{"formula": "near-interfacial O vacancy in the Al2O3/GaAs(001) heterostructure (As-terminated substrate)", "case": "depth 4.7 Å into a-Al2O3 above interface 1, the upper GaAs(001) face with As termination, bonded to 2 Al", "xc": "HISS", "remark": "one site in one model; one charge is only metastable; the same calculation in HSE06 missed its lab check", "trap energy E_T − E_V for the +1/0 transition, with respect to the GaAs valence band [eV]": -0.78}